First-principles data

According to DFT (PBEsol), Cs2PbCl5Br (I4mm) (remark: doubtful) has a hole mass (harmonic mean over directions) of 1.261 m_e.

According to DFT-LDA, CdPb4Se3Te2 (Cm) has a hole mass (harmonic mean over directions) of 0.174 m_e.

According to r2SCAN+D3(BJ), SnH3BrClF (Pnma) has a hole mass (harmonic mean over directions) of 3.076 m_e.

At the r2SCAN meta-GGA level, Cd$_3$MgS$_2$Te$_2$ (Pmm2) (-1.6% biaxial strain in the (100) plane) shows a hole mass (harmonic mean over directions) of 0.340 m_e, an energy relative to the unstrained cell of 3.729 meV/atom and a mean in-plane stress, positive in tension of -1.160 GPa.

At the PBEsol+D3(BJ) level, HLaS (P$\bar{6}$m2) (at 6 GPa) shows a hole mass (harmonic mean over directions) of 0.380 m_e.

At the DFT (PBEsol) level, AgBGeSe4 (I-4) shows a hole mass (harmonic mean over directions) of 1.018 m_e and a median energy of the optical transitions of 3.927 eV.

According to r2SCAN+D3(BJ), S$_4$Se$_4$Sn$_3$Zr (P2/m) (remark: doubtful) has a hole mass (harmonic mean over directions) of 0.410 m_e.

At the DFT (PBEsol) level, Li$_3$NbSeTe$_3$ (R3m) shows a hole mass (harmonic mean over directions) of 0.993 m_e, a shear modulus (Hill average) of 3.79 GPa, a Young's modulus (Hill average) of 9.88 GPa, an elastic constant C11 of 12.43 GPa and an elastic constant C12 of 4.06 GPa.

According to r2SCAN meta-GGA, α-quartz germania (P3$_1$21) (-3% uniaxial strain along [0001], other dimensions held) (remark: doubtful) has a hole mass (harmonic mean over directions) of 3.658 m_e.

According to DFT-LDA, HfO$_4$Sn (P$\bar{3}$m1) has a hole mass (harmonic mean over directions) of 3.418 m_e.

According to EV93, CaIn$_2$O$_6$Si (Cc) (remark: doubtful) has a hole mass (harmonic mean over directions) of 2.611 m_e.

According to rVV10, carbon ditelluride (CTe$_2$) (Pbcn) (-2.4% biaxial strain in the (001) plane) (remark: doubtful: the gap is so narrow that the bands may be inverted) has a hole mass (harmonic mean over directions) of 0.224 m_e.

At the r2SCAN meta-GGA level, Mg$_2$O$_6$TiZr (R3) (-2.4% biaxial strain in the (11-20) plane) (remark: doubtful) shows a hole mass (harmonic mean over directions) of 2.826 m_e.

According to mBJ, CaO$_4$SrTi (Cmcm) (on the lattice of SrCaGeO4) (remark: doubtful) has a hole mass (harmonic mean over directions) of 1.667 m_e.

At the r2SCAN meta-GGA level, plutonium trichloride (PuCl$_3$) (P6$_3$/mmc) (remark: doubtful) shows a hole mass (harmonic mean over directions) of 3.795 m_e.

According to DFT (PBEsol), Cd$_2$SeTe$_5$Zn$_4$ (P3m1) (remark: doubtful: the gap is so narrow that the bands may be inverted) has a hole mass (harmonic mean over directions) of 0.171 m_e.

At the r2SCAN+D4 level, Ag$_2$CdSSiTe$_3$ (Cm) shows a hole mass (harmonic mean over directions) of 0.533 m_e.

According to MN15-L, InAsSSe2 (P3m1) (remark: doubtful) has a hole mass (harmonic mean over directions) of 0.569 m_e.

According to MS2, AgGa4AlSe8 (P-42m) (on the lattice of AgIn4AlSe8) has a hole mass (harmonic mean over directions) of 1.543 m_e.

According to DFT (PBEsol), CsH$_6$MnNa (F$\bar{4}$3m) (remark: doubtful) has a hole mass (harmonic mean over directions) of 1.601 m_e.

At the MS2 level, magnesium orthosilicate (Mg$_2$SiO$_4$) (P$\bar{3}$m1) (-2.4% biaxial strain in the (0001) plane) shows a hole mass (harmonic mean over directions) of 3.479 m_e, an energy relative to the unstrained cell of 10.13 meV/atom and a mean in-plane stress, positive in tension of -6.642 GPa.

At the TASK level, zinc-blende BeSe (F-43m) (-2% biaxial strain in the (111) plane) shows a hole mass (harmonic mean over directions) of 0.376 m_e.

At the DFT (PBEsol) level, Al$_3$BGaP$_5$ (Cm) (+1% uniaxial strain along [001]) shows a hole mass (harmonic mean over directions) of 0.296 m_e, an energy relative to the unstrained cell of 0.623 meV/atom and a uniaxial stress, positive in tension of 1.113 GPa.

At the BLYP level, hexagonal lanthana (-2% uniaxial strain along [11-20]) shows a hole mass (harmonic mean over directions) of 1.407 m_e.